{"compound": "Cs₃NbO₂S₂", "space_group": "Imm2", "method": "PBEsol+U", "atomic volume [Å³/atom]": 34}
{"compound": "K₅AuO₂Te", "space_group": "P4/mmm", "method": "r2SCAN", "lowest Γ-point phonon frequency excluding acoustic modes (imaginary reported as negative) [cm⁻¹]": 60.63}
{"compound": "ScGa2Al2N5", "space_group": "R3m", "method": "SevenNet-l3i5 (machine-learned potential)", "lowest Γ-point phonon frequency excluding acoustic modes (imaginary reported as negative) [cm⁻¹]": 64.52}
{"compound": "La₂CuGaAl₆", "space_group": "P4mm", "method": "PBEsol", "electron-phonon resistivity at 300 K [μΩ-cm]": 34}